Within TASK on r2SCAN geometries, lanthanum-doped R3m InGaZnO4 with a dopant concentration of 1.4×10²¹ cm⁻³ (11.1% of the zinc sites) (crystalline, Ga and Zn in distinct layers, ordered neutral dopants, lattice constants fixed at pristine r2SCAN values, SOC neglected) (remark: the same calculation in HSE06 missed its lab check) is found to have a Fermi level above the valence band edge of 4.080 eV, a rise of the absorption edge of 1.424 eV, an optical effective mass of the electrons of 0.479 m_e and a unscreened plasma energy of 1.98 eV.
Within HSE06 ΔSCF on r2SCAN+rVV10 geometries, an F atom (in FN; bonded to N) of reacted NF3 (split into FN (on As and Ga) and 2 × F (on Ga)) on clean GaAs(110) surface (coverage 0.74 × 10¹⁴ cm⁻²) (remark: not checked against measurements; other products may be lower; less sure, as electrons probably drifted into a level that the hole pulls down) is found to have a core-level F 1s binding-energy shift (relative to F bonded to N in gaseous NF3) of -4.82 eV.
Within RPBE on rescaled r2SCAN geometries, an unsupported (110) film with a thickness of 0.48 nm, made of HfN (hafnium nitride) (space group Fm-3m, No. 225) (3-layer slab) (remark: this method missed its lab check on elements' work functions) is found to have a work function of 3.62 eV.
Within r2SCAN with half a core hole, an O atom (neighbours Ga at 1.90 Å (which has 4 O), In at 2.09 Å (5 O), In at 2.22 Å (6 O), In at 2.43 Å (6 O); 2.0 Å from the defect) at an O vacancy (charge +2; the missing O was bonded to 2 In and 1 Ga; nearest metals Ga at 1.7 Å, In at 2.1 Å, In at 2.3 Å, In at 3.2 Å and Ga at 3.3 Å) in amorphous In-Ga-Zn oxide (In:Ga:Zn = 3:1:1) (1 eV broadening, energy scale calibrated to ZnO's measured peak) (remark: such values missed their lab check; a learned potential made the glass) is found to have an onset of the O K-edge absorption (where the cross-section reaches 0.25 Mb) of 531.94 eV, a centroid of the O K-edge absorption (over 528 to 548 eV) of 538.47 eV, a peak energy of the O K-edge absorption (1st of 2 peaks) of 534.4 eV and a peak energy of the O K-edge absorption (2nd of 2 peaks) of 538.8 eV.
the gas-phase ion-pair formation e⁻ + GeMe3(dmp) → GeMe2(dmp)⁺ + CH3⁻ + e⁻ (dmp: 3-dimethylaminopropyl) was studied in B2GP-PLYP-D3(BJ)//ωB97X-D3(BJ) (remark: not checked against measurements), where its thermochemical threshold energy at 0 K equals 7.35 eV.
Within HSE06 on r2SCAN geometries, an H atom (neighbours Zn at 1.68 Å (which has 3 O), Zn at 1.68 Å (3 O); nearest O at 2.87 and 2.94 Å) at an O vacancy holding one H (charge 0; as H on metal; the missing O was bonded to 1 In and 2 Zn; nearest metals Zn at 1.6 Å, Zn at 2.0 Å, In at 2.1 Å, Zn at 3.8 Å and In at 4.0 Å) in amorphous InGaZnO4 of low density (5.24 g/cm³) (remark: a learned potential made the glass; it may ionize in a larger cell; this form is never the stable one in HSE06) is found to have a net s spin on the atom (in its PAW sphere) of 0.025 electrons.
Within r2SCAN on r2SCAN+rVV10 geometries, reacted SiMe3F (split into C3H9Si (on Si and Ti) and F (on Ti)) on bare C54-TiSi2(001) (coverage 0.64 per nm²) (remark: the thin slab distorts; the surface is metastable, as it has a lower form; other products may be lower) is found to have a work function with the adsorbate of 3.70 eV.
The band of the scissor of NH2 bonded to Hf (mixed with the scissor of NH2 bonded to Al; 3 modes per cell) at the reacting site before the step N-H* + N-Hf(NH2)3* → (N)2Hf(NH2)2* + NH3 (earlier: HfCl4 binds at N-H and loses Cl as HCl, then NH3 replaces the grafted group's Cl with NH2, releasing HCl (three times)) on AlN(10-10) surface with each top-layer Al capped by one NH2 and each top-layer N by one H (0.9 nm² surface cell) was studied in r2SCAN+rVV10, where its share of the named motion in the band equals 64 %.
Within r²SCAN, Zn segregated at the Σ5 (310)[001] symmetric tilt grain boundary in fcc Al (segregation site: most open Al, boundary area per solute atom = 1.01 nm²) (remark: this method missed its lab check) is found to have a segregation energy from a substitutional site in bulk Al (negative if bound) of 0.05 eV.
Within r2SCAN+rVV10, Sc-substituted BaZrO3 perovskite (2 Sc replacing Zr, 1 O vacancy, 8-f.u. cell) (minimum-energy configuration among those sampled, fully optimized, P4/mmm symmetry, a ≤ b ≤ c in pseudocubic notation) (remark: not checked against measurements; functionals disagree on whether it's polar; its symmetry isn't settled; includes local shifts around the defects) is found to have an ionic polarization from formal charges of 0.0 μC/cm².
Within HSE06 ΔSCF on r2SCAN geometries, Cl_O-N_O in Cu2O (copper oxide) (space group Pn-3m, No. 224) (charge 0, atom: N with 5 Cu at 1.82 to 1.89 Å, part of the defect) (remark: such values missed their lab check) is found to have a core-level N 1s binding-energy shift (relative to N on O's site at charge -1) of 1.42 eV.
Rh(acac)3* on Al/Rh-terminated RhAl(110) (acac: acetylacetonate) was studied in rev-vdW-DF2 (remark: this method missed its lab check on binding energies), where its harmonic free energy of adsorption at 10 Pa (200 °C) equals 0.21 eV, its harmonic free energy of adsorption at 10 Pa (300 °C) equals 0.59 eV and its harmonic free energy of adsorption at 10 Pa (400 °C) equals 0.97 eV.
Brittle cleavage parallel to the (0001) crystallographic plane of ZnS (zinc sulfide) (space group P6_3mc, No. 186) (wurtzite phase, 2.34 Å gap between atomic planes at the cut, one surface ending in Zn, the other in S) was studied in r2SCAN+rVV10 on r2SCAN geometries (remark: not checked against measurements; may depend on the slab's thickness), where its relaxed work of separation (both faces together, in the 1×1 cell) equals 3.43 J/m² and its rigid work of separation (both faces together, unrelaxed) equals 3.55 J/m².
An O atom (bonded to 2 In and 1 Ga; 3.38 Å from the defect) at an O vacancy with one H 2.5 Å away (charge -1; as H on metal; the missing O was bonded to 3 In; the metals nearest to the vacant site are In at 1.6 Å, In at 1.9 Å, In at 2.2 Å, Ga at 3.2 Å and In at 3.5 Å) in amorphous indium gallium oxide with an atomic In:Ga ratio of 1:1 was studied in r²SCAN (remark: such values missed their lab check; a learned potential made the glass; metals trap two of the electrons, and in HSE06 such forms are almost never as stable as charge +1), where its quadrupole coupling C_Q of ¹⁷O equals 3.47 MHz and its field-gradient asymmetry η equals 0.45.
Within PBEsol + Landauer transport, the (32-54) twin–matrix interface in TaN (structure type WC) (remark: the same calculation in r2SCAN missed its lab check on pure metals' clean boundaries; sensitive to the cell, as the crystal has few channels; its magnetic state is unsure) is found to have a specific resistance of 31.9 fΩ m², a mean electron reflection probability of 56.6 % and a Landauer conductance per area of 0.01778 ×10¹⁵ S/m².
An In atom (bonded to 5 O; 2.97 Å from the defect) at interstitial H (charge +1; as a hydroxyl; nearest metals Ga at 2.5 Å, In at 2.7 Å, In at 3.0 Å, Zn at 3.0 Å and Ga at 3.1 Å) in a-In–Ga–Zn–O with cation ratio In:Ga:Zn = 1:2:1 was studied in HSE06 on r2SCAN geometries (remark: such values missed their lab check, which had only other elements; a learned potential made the glass), where its quadrupole coupling C_Q of ¹¹⁵In equals -309 MHz.
Within r2SCAN+rVV10, the ligand transfer F* + HfCl4 → Cl* + HfFCl3, which hands Cl to a top Si atom (originally bonded to 3 O and 1 F) on α-cristobalite SiO2(101) with 4.9 F atoms per nm² (1.63 nm² supercell) (remark: not checked against measurements) is found to have an adsorption energy before reaction (negative if bound) of -0.45 eV, a reaction energy (from the separated reactants to the separated products) of 0.34 eV, a reaction energy (from the separated reactants to the adsorbed products, before desorption) of -0.17 eV and a desorption energy of the gaseous product of 0.51 eV.
An O atom (bonded to 2 In and 1 Ga at 1.84 to 2.25 Å) in a-In–Ga–Zn–O with cation ratio In:Ga:Zn = 1:3:2 (quenched structure 8, no defects) was studied in HSE06 on r2SCAN geometries (remark: such values missed their lab check; a learned potential made the glass), where its quadrupole coupling C_Q of ¹⁷O equals 5.42 MHz.
An O atom (bonded to 3 In; to 4 In without the defect; 3.12 Å from the defect) at an O vacancy with one H 3.2 Å away (charge -1; as H on metal; the missing O was bonded to 4 In; the metals nearest to the vacant site are In at 1.8 Å, In at 1.8 Å, In at 2.4 Å, In at 3.8 Å and In at 3.8 Å) in amorphous indium gallium oxide with an atomic In:Ga ratio of 3:1 was studied in HSE06 on r2SCAN geometries (remark: such values missed their lab check; a learned potential made the glass; metals trap two of the electrons, and in HSE06 such forms are almost never as stable as charge +1; the sign means little, as η is near 1), where its quadrupole coupling C_Q of ¹⁷O equals -4.57 MHz.
Within LDA on r2SCAN+rVV10 geometries, an isolated slab with 2 metal-atom layers built from bulk antipolar Pbca Hf0.5Zr0.5O2 in the (001) orientation (Miller indices referred to a 10.0 × 5.2 × 5.1 Å cell, alternating Hf and Zr planes, clean surface) (remark: not checked against measurements; the film left that phase as it relaxed, and what it became depends on the search) is found to have an excess energy per surface area (mean of both faces, relative to the crystal) of 1.498 J/m², an energy relative to the bulk monoclinic (P21/c) phase of 1254.5 meV per cation and a magnitude of the difference between its faces' vacuum levels of 0.00 eV.
O at a subsurface interstitial site of Ti(0001) (1.9 × 10¹⁴ O atoms/cm², most stable position in the 2.15–4.3 Å depth range) was studied in r2SCAN+rVV10 on rescaled rev-vdW-DF2 geometries (remark: the same calculation in rev-vdW-DF2 missed its lab check on pure metals; magnetic, but relaxed without spin), where its absorption energy (O taken from gaseous H2O minus H2, negative if exothermic) equals -3.92 eV and its energy relative to O on the surface equals 0.09 eV.
solid La(C12H24N3)3 (C12H24N3 has SMILES CC(C)N=C([N-]C(C)C)N1CCCCC1) (molecular solid, P-1, 2 f.u. per primitive cell, assumed isostructural with the cerium analogue) was studied in rev-vdW-DF2 (remark: this method missed its lab check on differences between like compounds; this functional's sublimation energies depend on the pseudopotentials), where its static sublimation energy (no vibrations) equals 187.7 kJ/mol, its sublimation enthalpy at 298 K (estimated as the static energy minus 2RT) equals 182.7 kJ/mol, its energy to separate the crystal into unrelaxed molecules equals 195.1 kJ/mol and its energy change of a free molecule on relaxing from its shape in the crystal equals -7.4 kJ/mol.
A Ga atom (bonded to 4 O; 3.71 Å from the defect) at interstitial H (charge -1; as H on metal; nearest metals In at 1.8 Å, In at 2.0 Å, Ga at 2.7 Å, In at 3.5 Å and In at 3.6 Å) in amorphous indium gallium oxide with an atomic In:Ga ratio of 2:1 was studied in LAK on r2SCAN geometries (remark: such values missed their lab check; a learned potential made the glass; usually not the lowest form at this charge; includes a lasting rearrangement of the glass), where its quadrupole coupling C_Q of ⁷¹Ga equals 16.6 MHz.
The band of the antisymmetric Hf-N stretch of N bonded to two C and Hf (mixed with the rock of CH3 bonded to N; symmetric N-C stretch of CH3 bonded to N; one mode per cell) at the reacting site after the step S-H* + Hf(NMe2)4 → S-Hf(NMe2)3* + HNMe2 on fully passivated Ge(100)-2×1 with one SH on each dimer atom along one side of the row and one H on each along the other (1.3 nm² surface cell) was studied in r2SCAN+rVV10 (remark: the product may have lower forms), where its mean length of the stretching bonds equals 2.011 Å, its Cartesian force constant between the bond's two atoms (along the bond) equals 19.8 eV/Å² and its share of the named motion in the band equals 47 %.
Within HSE06 on r2SCAN+rVV10 geometries, magnesium- and silicon-codoped wurtzite Al0.67Sc0.33N, with 2.08% and 2.08% of cation sites occupied, respectively (zero stress, one Al30Sc16SiMgN48 special quasirandom structure (SQS)) (remark: this method missed its lab check) is found to have a theoretical band gap (counting any defect levels) of 4.64 eV.
WF6 on fluorinated α-Al2O3(0001) (5.1 terminal and 5.1 bridging F per nm²) (undissociated, 0.73 molecules/nm²) was studied in rev-vdW-DF2//r2SCAN+rVV10 (remark: not checked against measurements), where its adsorption energy (negative if bound) equals -0.36 eV.
The recoil ejection of Cu from the surface of initially adsorbate-free Cu(111) slab with H added at an areal density of 1.5 nm⁻² (kick along the outward normal to the Cu atom, which has 9 Cu-Cu and 1 Cu-H bonds to the surface and lies 0.96 Å below the highest atom, 0.66 nm² cell at 0 K, one trajectory after a recoil of 4.851 eV, the departing fragment being the kicked atoms with any ligands that hung on them, less any that have broken away) was studied in r2SCAN molecular dynamics, where its kinetic energy of the departing fragment along the normal (at 13.99 fs) equals 4.52 eV, its kinetic energy of the departing fragment along the normal (at 27.19 fs) equals 3.99 eV, its kinetic energy of the departing fragment along the normal (at 42.59 fs) equals 3.21 eV, its kinetic energy of the departing fragment along the normal (at 60.19 fs) equals 2.31 eV, its kinetic energy of the departing fragment along the normal (at 82.19 fs) equals 1.40 eV and its kinetic energy of the departing fragment along the normal (at 108.59 fs) equals 0.80 eV.
A Cl atom (bonded to Ta; Cl-Ta 2.25 Å; one of 2 alike) of intact adsorbed TaCl5 on bare Si(100), with buckled dimers (p(2×2)) (coverage 0.85 per nm²) was studied in r2SCAN ΔSCF on r2SCAN+rVV10 geometries (remark: not checked against measurements; partly dissociated, with a bond stretched by over 18%; at best metastable, as a reacted form is lower), where its initial-state part of the Cl 2p3/2 shift (relative to Cl bonded to Ta in gaseous TaCl5, a mean over 5 such atoms) equals 0.78 eV.
an adlayer of acac on Al/Cu-terminated θ-CuAl2(101) (1.88 nm² cell, acac: acetylacetonate) was studied in optB88-vdW//rev-vdW-DF2 (remark: not checked against measurements), where its mean formation energy per adsorbate (0.5 per nm², against CH4(g), H2O(g) and H2(g)) equals 3.06 eV, its mean formation energy per adsorbate (1.1 per nm², against CH4(g), H2O(g) and H2(g)) equals 3.06 eV, its mean formation energy per adsorbate (1.6 per nm², against CH4(g), H2O(g) and H2(g)) equals 3.08 eV, its mean formation energy per adsorbate (2.1 per nm², against CH4(g), H2O(g) and H2(g)) equals 3.11 eV and its mean formation energy per adsorbate (3.2 per nm², against CH4(g), H2O(g) and H2(g)) equals 3.30 eV.
Substitutional W on the Pt site at the maximum of the generalized stacking fault energy (GSFE) curve for 1/6[11-2] slip on the (111) plane in Pt (space group Fm-3m, No. 225) was studied in r²SCAN, where its Bader charge of W (on the site nearest the fault plane) equals 1.52 e, its distance from W to its nearest atom (on the site nearest the fault plane) equals 2.716 Å, its Bader charge of W (far from the fault) equals 1.53 e, its distance from W to its nearest atom (far from the fault) equals 2.729 Å and its relaxation volume (far from the fault) equals 0.0 Å³.
Within r2SCAN+rVV10, a gain peak (mostly the antisymmetric C-H stretch of CH3 bonded to C) in the infrared difference spectrum (after less before, reacting groups only, field normal to the surface, 20 cm-1 line width) of the step Cu(acac)2 → Cu(acac)* + acac* on Ru(0001) (clean) (1.0 nm² surface cell) (remark: such values missed their lab check in r2SCAN+rVV10; the product may have lower forms) is found to have a harmonic wavenumber of 3049 cm-1.
F_O-V_O in zircon-type ZrSiO4 (charge -2, spin 1/2, about Cs symmetry, nucleus: O with 1 Si at 1.62 Å and 2 Zr at 2.13 to 2.26 Å, 3.88 Å from the atom with the most spin, mean of 2 alike) was studied in DD-PBE0 on HSE06 geometries (remark: the sign means little, as η is near 1), where its quadrupole coupling eQVzz/h of ¹⁷O equals -2.56 MHz.